Computed values

Q: What does DFT (r2SCAN) give for half-Heusler ScNiBi?
A: The calculated minimum direct band gap is 1.13 eV and the calculated E_g^SOC is 0.21 eV.